- PdH2S4O14 (P21/c, monoclinic): r²SCAN+rVV10 K0 25 GPa